Computed values

r²SCAN+rVV10 run on Na3Sm2TbTe6 (C2/m, monoclinic) finished: electron effective mass along the b axis = 0.39 m_e, electron m* (∥ a) = 0.39 m_e, conduction-band effective mass normal to the (001) plane = 0.59 m_e